tetragonal carborundum (SiC) [No. 136] by r2SCAN, without spin-orbit coupling, over all directions -> electron band mass 0.37 m₀; vs observed: SiC (alpha, wurtzite, P63mc): electron mass 0.6 m_e (300 K)